Computed values

clean Ru(0001) surface, reaction Hf(NEtMe)4 → Hf(NEtMe)3* + NEtMe* (Hf(NEtMe)4 = tetrakis(ethylmethylamido)hafnium) at a full inhibitor layer of butylphosphonic acid (bound by BuPO3H2 → PC4H10O3* + ½ H2; 5.7 per nm²), supercell area of 1.57 nm² / optB88-vdW//r2SCAN+rVV10 (remark: not checked against measurements; a surface atom is drawn up, over an unknown barrier; the reference layer relaxed to a lower form; the top may be a constrained point on the way into the layer) / transition-state energy (relative to the separated reactants): 6.10 eV / shift of the transition-state energy by the inhibitor (inhibited less uninhibited surface, each at its best site): 8.41 eV
a-Si₃N₄ with an areal density of 4.3 per nm² for NH₂ and 4.3 per nm² for NH, reaction N-H* + Ru(EtCp)(dmpd) → N-Ru(dmpd)* + EtCpH (Ru(EtCp)(dmpd) = (2,4-dimethylpentadienyl)(ethylcyclopentadienyl)ruthenium) at a full inhibitor layer of acetic acid (bound by AcOH + NH2* → C2H3O2* + NH3; 4.3 per nm²), supercell area of 1.16 nm² / optB88-vdW//r2SCAN+rVV10 (remark: not checked against measurements; a spectator ligand has slipped on or left its metal; its edge-sharing tetrahedra may be unusually reactive; one patch of a glass that a learned potential made; the slab has a lower form) / transition-state energy (relative to the separated reactants): 2.18 eV / activation barrier (from the adsorbed state): 3.38 eV / shift of the transition-state energy by the inhibitor (inhibited less uninhibited surface, each at its best site): 1.35 eV / reaction energy (from the separated reactants to the adsorbed products): 2.05 eV
amorphous Al2O3 with 7.2 OH per nm², reaction O-[C3H7Cl2Si]* + MoO2Cl2 → O-MoOCl2(O[C3H7Cl2Si])* at a full inhibitor layer of trichloro(propyl)silane (bound by Si(nPr)Cl3 + H* → SiC3H7Cl2* + HCl; 2.7 per nm²), 1.11 nm² cell / r2SCAN+rVV10 (remark: not checked against measurements; an unconfirmed saddle; one patch of a glass that a learned potential made; the slab has a lower form) / transition-state energy (relative to the separated reactants): 0.29 eV / activation barrier (from the adsorbed state): 1.03 eV
a-HfO₂ (6.7 OH/nm²), reaction HfCp(NMe2)3 → HfCp(NMe2)3* (between the inhibitors; HfCp(NMe2)3 = (cyclopentadienyl)tris(dimethylamido)hafnium) at a full inhibitor layer of 1,3-dimethylimidazol-2-ylidene (bound by IMe + H* → C5H9N2*; 0.8 per nm²), supercell area of 1.19 nm² / r2SCAN+rVV10 (remark: not checked against measurements; one patch of a glass that a learned potential made; the top may be a constrained point on the way into the layer) / transition-state energy (relative to the separated reactants): -1.00 eV / activation barrier (from the adsorbed state): 0.37 eV
amorphous HfSiO4, reaction Hf-O + HCl → Hf-Cl + H-O of one molecule with one Hf-O bond, at one 2.16 Å bond picked as typical, with the attacked Hf bonded to 7 O, and the leaving O to 1 Si and 2 Hf at angles of 91° and 137° to the bond / PBE0-D3(BJ) on r2SCAN+rVV10 geometries (remark: barely checked against measurements; a learned potential made the glass; probably about 0.2 eV too low, to judge by coupled cluster on molecules; the search is unsure in glasses with a metal; the attacked bond doesn't fully break) / transition-state energy (relative to the free gas and the empty glass): 0.47 eV / activation barrier (from the molecule's lowest state beside the bond): 0.47 eV
methylated amorphous SiO2 (a model of SiOCH), with 2.8 Si-CH3 and 1.4 OH per nm², reaction O-H* + Ru(EtCp)2 → O-Ru(EtCp)* + EtCpH (Ru(EtCp)2 = bis(ethylcyclopentadienyl)ruthenium) at a full inhibitor layer of HCOOH (bound by HCOOH + OH* → CHO2* + H2O; 1.4 per nm²), less one molecule per cell,, 1.45 nm² cell / rev-vdW-DF2//r2SCAN+rVV10 (remark: not checked against measurements; one patch of a glass that a learned potential made; the slab may have a lower form) / transition-state energy (relative to the separated reactants): 1.84 eV / activation barrier (from the adsorbed state): 2.43 eV / shift of the transition-state energy by the inhibitor (inhibited less uninhibited surface, each at its best site): 0.64 eV / reaction energy (from the separated reactants to the adsorbed products): 1.07 eV / reaction energy (from the separated reactants to the separated products): 2.47 eV
bare TiN(100), reaction RuCp2 → Ru(C5H5)* + C5H5* (dissociative adsorption), 1.16 nm² cell / RPBE//r2SCAN+rVV10 (remark: r2SCAN+rVV10 missed its lab check on barriers; a barrierless path may exist; a higher saddle may lie on the way; the saddle covers only a later part of the step) / transition-state energy (relative to the separated reactants): 2.36 eV / reverse barrier: 0.27 eV
clean W(110) surface, reaction [C4H10O3P]H* + Ru(EtCp)2 → [C4H10O3P]Ru(EtCp)* + EtCpH (Ru(EtCp)2 = bis(ethylcyclopentadienyl)ruthenium) at a full inhibitor layer of butylphosphonic acid (bound by BuPO3H2 → PC4H10O3* + ½ H2; 5.4 per nm²), supercell area of 1.48 nm² / optB88-vdW//r2SCAN+rVV10 (remark: not checked against measurements; from a constrained structure, not a true saddle) / transition-state energy (relative to the separated reactants): 6.45 eV / activation barrier (from the adsorbed state): 7.20 eV
clean Cu(111) surface, reaction MoO2Cl2 → MoO2Cl* + Cl* at a full inhibitor layer of 3-hexyne (bound by hexyne → C6H9* + ½ H2; 2.7 per nm²), less one molecule per cell,, supercell area of 1.48 nm² / rev-vdW-DF2//r2SCAN+rVV10 (remark: not checked against measurements; from a constrained structure, not a true saddle; the inhibitors move aside, over an unknown barrier) / transition-state energy (relative to the separated reactants): -1.34 eV / shift of the transition-state energy by the inhibitor (inhibited less uninhibited surface, each at its best site): -0.59 eV
hydrogenated amorphous silicon carbonitride (SiCN:H) with 39% H (modelled as Si36N22C28H54), reaction Si-C + H2S → Si-SH + H-C of one molecule with one Si-C bond, at one 1.89 Å bond picked for a low transition state and for a low product, with the attacked Si bonded to 1 H, 1 N and 2 C, and the leaving C to 1 H and 3 Si at angles of 90°, 110° and 146° to the bond / rev-vdW-DF2 on r2SCAN+rVV10 geometries (remark: barely checked against measurements; the glass is a bond-switching model; probably about 0.2 eV too low, to judge by coupled cluster on molecules) / transition-state energy (relative to the free gas and the empty glass): 1.11 eV / activation barrier (from the molecule's lowest state beside the bond): 1.58 eV
a-Ta₂O₅ (4.7 OH/nm²), reaction O-H* + Hf(NMe2)4 → O-Hf(NMe2)3* + HNMe2 (Hf(NMe2)4 = tetrakis(dimethylamido)hafnium) at a full inhibitor layer of acetylacetone (enol) (bound by Hacac + OH* → C5H7O2* + H2O; 3.1 per nm²), supercell area of 1.27 nm² / HSE06-D3(BJ)//r2SCAN+rVV10 (remark: not checked against measurements; from a constrained structure, not a true saddle; one patch of a glass that a learned potential made; the slab has a lower form) / transition-state energy (relative to the separated reactants): -0.31 eV / activation barrier (from the adsorbed state): 0.58 eV
OH-terminated a-WO₃ (4.1 OH/nm²) as a model for tungsten native oxide, reaction O-H* + Ru(cymene)(chd) → O-Ru(chd)(cymene·H)* (Ru(cymene)(chd) = (1,3-cyclohexadiene)(p-cymene)ruthenium), supercell area of 1.46 nm² / HSE06-D3(BJ)//r2SCAN+rVV10 (remark: r2SCAN+rVV10 missed its lab check on barriers; a lower path may exist; its electronic state is in doubt; one patch of a glass that a learned potential made) / transition-state energy (relative to the separated reactants): 0.80 eV
clean Mo(110) surface, reaction [C4H9O3P]H* + Ru(EtCp)2 → [C4H9O3P]Ru(EtCp)* + EtCpH (Ru(EtCp)2 = bis(ethylcyclopentadienyl)ruthenium) at a full inhibitor layer of butylphosphonic acid (bound by BuPO3H2 → PC4H10O3* + ½ H2; 5.9 per nm²), supercell area of 1.54 nm² / optB88-vdW//r2SCAN+rVV10 (remark: not checked against measurements; a structure isn't fully relaxed; from a constrained structure, not a true saddle) / transition-state energy (relative to the separated reactants): 7.38 eV / activation barrier (from the adsorbed state): 8.07 eV
organosilica glass (SiCOH) with Si:CH3 = 3:2 (model composition Si₂₇C₁₈O₄₅H₅₄), reaction Si-CH3 + NH3 → Si-NH2 + CH4 of one molecule with one Si-CH3 bond, attack at the Si of one SiO3C1 unit, 1.83 Å bond picked for low final-state energy, leaving C attached to 3 H and 1 Si at 110°, 111° and 113° to this bond / PBE0-D3(BJ) on r2SCAN+rVV10 geometries (remark: barely checked against measurements; the glass is a bond-switching model; probably about 0.2 eV too low, to judge by coupled cluster on molecules) / transition-state energy (relative to the free gas and the empty glass): 2.00 eV / activation barrier (from the molecule's lowest state beside the bond): 2.21 eV
Si₄₀C₄₄H₆₀ model of a-SiC:H at 42 at% H, reaction Si-C + NH3 → Si-NH2 + H-C of one molecule with one Si-C bond, one representative site: d(Si–C) = 1.88 Å, attacked Si neighbors 4 C, leaving C neighbors 2 H + 2 Si, ∠Si–C–X = 107°, 108°, 111° from this bond / r2SCAN on r2SCAN+rVV10 geometries (remark: barely checked against measurements; the glass is a bond-switching model; probably about 0.2 eV too low, to judge by coupled cluster on molecules) / transition-state energy (relative to the free gas and the empty glass): 3.76 eV / activation barrier (from the molecule's lowest state beside the bond): 3.89 eV
hydroxylated m-ZrO₂(-111) surface (4.5 bridging OH/nm²), reaction O-H* + Ru(tmm)(CO)3 → O-Ru(CO)3(tmm·H)* (Ru(tmm)(CO)3 = tricarbonyl(trimethylenemethane)ruthenium) at a full inhibitor layer of (dimethylamino)trimethylsilane (bound by SiMe3(NMe2) + H* → SiC3H9* + C2H7N; 3.0 per nm²), supercell area of 1.33 nm² / r2SCAN+rVV10 (remark: not checked against measurements; from a constrained structure, not a true saddle) / transition-state energy (relative to the separated reactants): 3.77 eV / activation barrier (from the adsorbed state): 4.22 eV / shift of the transition-state energy by the inhibitor (inhibited less uninhibited surface, each at its best site): 3.54 eV
non-crystalline Si₂N₂O, reaction Si-O + HCl → Si-Cl + H-O of one molecule with one Si-O bond, attack at the Si of one SiO1N3 unit, 1.64 Å bond taken as typical, leaving O shared by 2 Si with a bridging angle of 126° / PBE0-D3(BJ) on r2SCAN+rVV10 geometries (remark: barely checked against measurements; a learned potential made the glass; probably about 0.2 eV too low, to judge by coupled cluster on molecules) / transition-state energy (relative to the free gas and the empty glass): 2.83 eV / activation barrier (from the molecule's lowest state beside the bond): 2.91 eV
non-crystalline MgSiO₃, reaction Si-O + H2O → Si-OH + H-O of one molecule with one Si-O bond, local environment of one typical 1.61 Å bond: 4 O around the attacked Si, 1 Si and 3 Mg around the departing O, with angles of 82°, 99° and 113° to the bond at the latter / PBE0-D3(BJ) on r2SCAN+rVV10 geometries (remark: barely checked against measurements; a learned potential made the glass; other bonds change too; probably about 0.2 eV too low, to judge by coupled cluster on molecules; the search is unsure in glasses with a metal; the attacked bond doesn't fully break) / transition-state energy (relative to the free gas and the empty glass): 1.49 eV
hydrogenated amorphous silicon nitride (a-SiN:H, 20 at.% H, Si₄₄N₆₂H₂₆ supercell), reaction Si-N + NH3 → Si-NH2 + H-N of one molecule with one Si-N bond, lowest value found among bonds of this type / r2SCAN+rVV10 (remark: barely checked against measurements; the glass is a bond-switching model; probably about 0.2 eV too low, to judge by coupled cluster on molecules; includes a lasting rearrangement of the glass) / transition-state energy (relative to the free gas and the empty glass): 0.16 eV